Calculated properties

hexagonal InN in P63mc, TED, Burgers vector 1/3⟨11-20⟩, line along [0001], glide plane (1-100), core structure: 4 ring, dipole array with cores 20 Å apart | r2SCAN (remark: not checked against measurements; the cell has little or no gap, so it may not be converged) | shortest In–N bond in the dislocation core 2.11 Å | d_max(In–N) at the core 2.51 Å